According to optB88-vdW on rev-vdW-DF2 geometries, an ordered monolayer of the phosphonic acid C11H23O3P (R-PO(OH)2 → RPO3H* + ½ H2, R = undec-10-enyl) on (0001) face of bare cobalt (4.76 molecules per square nanometre, with 1 in the computational cell) (remark: not checked against measurements; noisy by about 0.05 eV) has a work function of the bare surface of 5.24 eV.
According to PBEsol ΔSCF on r2SCAN+rVV10 geometries, a C atom (in C3H8HfN; bonded to 3 H and N) of the adsorbed product of the step O-H* + (O)2Hf(NEtMe)2* → (O)3Hf(NEtMe)* + HNEtMe (earlier: Hf(NEtMe)4 binds at O-H and loses NEtMe as HNEtMe, then the grafted group loses NEtMe as HNEtMe to another O-H) on hydroxylated α-Al2O3(0001) slab carrying 15.3 bridging OH groups per square nanometer of surface (at a coverage of 0.73/nm²) (remark: its lab check passed, but had no case like this; the product may have lower forms) has a C 1s core-level binding energy (CLBE, from the surface's pre-adsorption vacuum level, aligned to one measured peak) of 289.74 eV.
At the r2SCAN+rVV10 level, the reaction In* + 3 F* + Al(CH3)3(g) → In vacancy + InF2(CH3)(g) + AlF(CH3)2(g) at a top In atom (originally bonded to 3 O and 3 F) on fluorinated bixbyite In2O3(111) with 3.4 F/nm² (lateral cell area of 1.78 nm²) (remark: this method missed its lab check on which materials etch) shows a net reaction energy per atom removed of 4.90 eV.
At the B3LYP-D4/C-PCM level, the In–O bond-breaking reaction with two HF in aqueous etching of In2O3, modeled by the In(OH)2(H2O)-OIn(OH)2(H2O) cluster (explicit solvation by 3 extra waters, 1 molar etchant in preassociated form, bond from metal to entering group formed first) (remark: this method missed its lab check; the metal has fewer neighbors than in many solids, so may react far more easily than its film; the metal may hold too few waters; ωB97M-V's barriers on metals are below measured ones; forms with a further bridge, which can be much lower, were left out) shows an increase in Gibbs energy at 25 °C across the pair of points setting the barrier in ωB97M-V of 36.5 kJ mol⁻¹.
At the rev-vdW-DF2 level, the reaction Ir(CH2CHCH2)(CO)3(g) + AlI3(g) + 1/2 H2(g) → IrAl(s) + CH3CHCH2(g) + 3 CO(g) + 3/2 I2(g) (remark: this method missed its lab check, putting depositions too far uphill) shows an electronic energy of reaction of 2.27 eV, a Gibbs free energy of reaction at 200 °C and 1 bar partial pressure of each gas of 0.24 eV, a Gibbs free energy of reaction at 300 °C and 1 bar partial pressure of each gas of -0.17 eV and a Gibbs free energy of reaction at 400 °C and 1 bar partial pressure of each gas of -0.56 eV.
According to r2SCAN+rVV10//rev-vdW-DF2, SiHCl3(a) → SiCl3(a) + H(a) on the Si-terminated (111) face of CoSi2 (remark: the same calculation in rev-vdW-DF2 missed its lab check) has an activation barrier relative to the adsorbed reactant of 0.54 eV and a saddle-point energy with respect to the gaseous reactant of 0.14 eV.
According to HSE06, an Ag dopant on a Ga site in wurtzite GaN in P6_3mc, hexagonal (μ_tot(q = +1) = 3 μB, μ_tot(q = 0) = 2 μB) (remark: such values missed their lab check) has a ΔE_rel at q = +1, initial geometry q = 0 of 0.35 eV, a HR factor, q = +1, starting at the q = 0 geometry of 8.2, an effective vibrational energy ħΩ of the charge +1 state along the +1/0 configuration coordinate of 32 meV, a ΔE_rel at q = 0, initial geometry q = +1 of 0.38 eV, a HR factor, q = 0, starting at the q = +1 geometry of 8.3 and an effective vibrational energy ħΩ of the charge 0 state along the +1/0 configuration coordinate of 34 meV.
According to RPBE on rescaled r2SCAN geometries, an isolated [111] wire in vacuum, 0.99 nm in diameter, of Nb in Im-3m, cubic (longitudinal transport at 300 K, 12 atoms per period) (remark: not checked against measurements; the relaxation wasn't fully converged; functionals differ widely on its moments) has a ballistic-limit conductance (chemical potential shift Δμ = -0.2 eV) of 8.48 G₀, a ballistic-limit conductance (chemical potential shift Δμ = -0.1 eV) of 12.0 G₀, a ballistic-limit conductance (chemical potential shift Δμ = +0.1 eV) of 9.83 G₀ and a ballistic-limit conductance (chemical potential shift Δμ = +0.2 eV) of 10.9 G₀.
According to transition-state theory on HSE06-D3(BJ)//r2SCAN+rVV10, the reaction aniline → NHPh* + H* (by N-H scission, opening one of the surface's Si-N bonds) on F/NH-terminated amorphous Si3N4 (4.3 F nm⁻², 4.3 NH nm⁻²) (cell footprint 1.16 nm², gas pressure set to 10 Pa) (remark: r2SCAN+rVV10 missed its lab check on sticking probabilities; its edge-sharing tetrahedra may be unusually reactive; one patch of a glass that a learned potential made; the slab has a lower form) has an Arrhenius parameter Ea for the rate constant from the adsorbed state at 250 °C of 1.15 eV, a log10(k/s⁻¹) from the adsorbed state at 250 °C of 1.8, a common logarithm of the rate coefficient for the reverse process (per second) at 250 °C of -1.6 and a log10 of the forward turnover frequency in s⁻¹ at 250 °C, neglecting the reverse reaction of -3.7.
At the r2SCAN+rVV10 level, a surface C atom (bonded to H and 3 Si; level with the surface's top heavy atom; one of 12 alike) of hydrogen-terminated 4H-SiC(000-1) with a single C–H bond on every outermost C atom shows a C–H bond length of 1.10 angstrom and a C–Si bond length of 1.87 angstrom.
At the r2SCAN ΔSCF level, the metal atom (of those within 4 Å) whose 1s level changes most at an O vacancy (charge +2) in amorphous mixed oxide of indium, gallium and zinc in the atomic proportions 2:3:1 (remark: not checked against measurements; a learned potential made the glass; some sites include a lasting rearrangement of the glass) shows a Ga 2p ΔBE spread (1σ over the 6 selected sites that are Ga) of 0.38 eV.
At the transition-state theory on rev-vdW-DF2//r2SCAN+rVV10 (no better than guessing on published processes) level, the initial uptake of bis(cyclopentadienyl)dimethylhafnium with no inhibitor on bare Cu(111) surface relative to amorphous HfO2 with 6.7 OH nm⁻² (under 10 Pa of precursor) (remark: this method missed its lab check on sticking probabilities; first steps on ideal surfaces, not a film's selectivity; one patch of a glass that a learned potential made; the limits are for a further step that takes 1 s or no time; this approach missed its lab check on selectivity; uptake on Cu(111) may be too high) shows a lower bound on log10(r_uptake on Cu(111) / r_uptake on HfO2) at 150 °C of -9.2, a lower bound on log10(r_uptake on Cu(111) / r_uptake on HfO2) at 250 °C of -7.5, a lower bound on log10(r_uptake on Cu(111) / r_uptake on HfO2) at 350 °C of -6.2, an upper estimate of log10 of the uptake rate on Cu(111) relative to HfO2 at 150 °C of -3.5, an upper estimate of log10 of the uptake rate on Cu(111) relative to HfO2 at 250 °C of -2.7 and an upper estimate of log10 of the uptake rate on Cu(111) relative to HfO2 at 350 °C of -2.1.
According to optB88-vdW//rev-vdW-DF2, SiCl2* → SiCl* + Cl* on the Si-terminated (10-11) surface of hexagonal MoSi2 (remark: not checked against measurements) has a surface reaction energy ΔE, each adsorbate in its own cell of -0.36 eV.
According to r2SCAN+rVV10//rev-vdW-DF2, the reaction Ti(N(CH3)2)2Cl2* → Ti(N(CH3)2)2Cl* + Cl* on N/Ti-terminated TiN(100) (remark: the same calculation in rev-vdW-DF2 missed its lab check) has an activation barrier relative to the adsorbed reactant of 1.18 eV and a saddle-point energy with respect to the gaseous reactant of -2.75 eV.
According to r2SCAN+rVV10, an isolated Se atom on suspended monolayer h-BN with one B monovacancy (atom at the site where it lands) has a vertical distance from the central plane of the sheet of 1.29 angstrom, a Bader charge on Se of 1.12 e, a magnetic moment in the PAW sphere of Se of 0.32 μB, a nearest-neighbor distance from guest Se to sheet N of 1.82 angstrom, a maximum displacement of the membrane atoms of 0.98 angstrom and a total spin magnetic moment of 1 μ_B.
According to HSE06-D3(BJ)//r2SCAN+rVV10 with a ωB97M-V cluster correction, the etch step (*O)3Si(OCH3) + HF(g) + H2O(g) → (*O)2SiF(OCH3) + *OH + H2O(g) (HF breaking the Si-O back bond, with H2O as the proton's relay) on hydroxylated (101) face of α-cristobalite (SiO2) bearing 4.9 Q³ silanols per nm² (periodic slab with a lateral area of 1.63 nm²) (remark: r2SCAN+rVV10 missed its lab check on barriers; a better way to the gas may need less) has a largest forward energy span between any two states of the reaction profile, including desorption of 1.66 eV.
According to r2SCAN with HSE06 band edges, Ni on Zr's site in ZrO2 in Pca21 (remark: less sure for a partly filled d or f shell; a charge may not be stable; the host's gap may be too narrow; this method missed its lab check) has a trap level Et − Ev (2+/+) of 1.07 eV, a trap depth Ec − Et (2+/+) of 4.43 eV, a trap level Et − Ev (+/0) of 1.07 eV and a trap depth Ec − Et (+/0) of 4.43 eV.
According to LAK + Boltzmann transport with a constant mean free path, Ir4Ca3Si4 in I-43m, cubic (r2SCAN lattice parameters and atomic positions) (remark: the same calculation in r2SCAN missed its lab check) has an apparent carrier density 1/(e·abs(⟨RH⟩)) at 295 K of 8.02 ×10²² cm⁻³ and a Hall mobility per nanometre of carrier mean free path (T = 295 K) of 0.235 cm²/(V s).
According to ωB97M-V//ωB97X-D3(BJ), the gas-phase dissociation SnEtCl3 → SnEtCl2 + Cl (remark: not checked against measurements) has a BDE(0 K) of 3.75 eV.
At the HSE06 level, wurtzite GaN with Be on 12.5% of the cation sites and Sn on 12.5% of the cation sites (stress-free, one quasi-random Ga36Be6Sn6N48 cell) (remark: not checked against measurements) shows an a lattice parameter of 3.184 angstrom and a c-axis lattice parameter of 5.159 angstrom.
At the PBEsol on HSE06 geometries level, a Si vacancy (charge -2; 4.8 Å into the Si0.75Ge0.25 from the interface; nearest its centre are Ge at 1.8 Å, Si at 2.1 Å and Si at 2.1 Å) in a stack of SiO2/Si0.75Ge0.25(001) stack with the Si0.75Ge0.25 coherently strained to silicon (remark: atoms' shifts narrowly missed their lab check; one small model of the interface; the alloy is an ordered stand-in) shows a defect-induced Ge 2p core-level binding-energy shift without final-state effects, for an individual atom 1.8 Å from the defect centre of -0.99 eV, an initial-state Si 2p core-electron binding energy shift (ΔCEBE) induced by the defect on one atom lying 2.1 Å from its centre, the lower in value of 2 classes at that radius of -0.50 eV, a defect-induced Si 2p XPS binding energy shift in the initial-state approximation for the one atom of the higher-valued of 2 types located 2.1 Å from the center of the defect of 0.14 eV, a defect-induced Si 2p core-level binding-energy shift without final-state effects, for an individual atom 2.2 Å from the defect centre of -0.69 eV, a defect-induced Si 2p core-level binding-energy shift without final-state effects, for an individual atom 3.1 Å from the defect centre of -0.64 eV and a defect-induced Si 2p core-level binding-energy shift without final-state effects, for an individual atom 3.6 Å from the defect centre of -0.41 eV.
At the PBEsol + Landauer transport level, Mo at the Σ5 [001] symmetric tilt grain boundary with (210) boundary plane in fcc Rh (substitutional at Rh site, 6.19 solute atoms/nm²) (remark: the same calculation in r2SCAN missed its lab check on pure metals' clean boundaries; may not be converged) shows an excess specific resistance relative to the clean boundary of 0.308 fΩ m², an AR of 0.625 fΩ m², a mean electron reflection probability of 59.4 % and a Landauer conductance per unit area of 0.9503 ×10¹⁵ S/m².
At the r2SCAN on r2SCAN+rVV10 geometries level, a C atom (in C12H14Hf; bonded to H, 2 C and Hf; one of 8 alike) of the adsorbed product of the step O-H* + O-Hf(MeCp)2(OMe)* → (O)2Hf(MeCp)2* + MeOH (earlier: Hf(MeCp)2Me(OMe) binds at O-H and loses Me as CH4) on hydroxylated monoclinic HfO2(-111), with 2.3 terminal OH and 2.3 bridging OH per nm² (coverage 0.76 per nm²) (remark: the product may have lower forms) shows a Bader effective charge of carbon in the ground state of -0.20 e, a Bader charge on C in the core-hole state, including the charge of the hole of -1.28 e, a number of electrons gained by the adsorbate on core-hole formation from Bader analysis, which overestimates the charge transfer of 0.16 and a highest minus lowest initial-state C 1s core-level shift (CLS) among like atoms of 0.33 eV.
According to r2SCAN-D4//ωB97X-D3(BJ), the gas-phase dissociative ionization e⁻ + Si(vinyl)Cl → Si(vinyl)⁺ + Cl + 2 e⁻ (remark: not checked against measurements) has a thermochemical threshold at 0 K of 11.40 eV.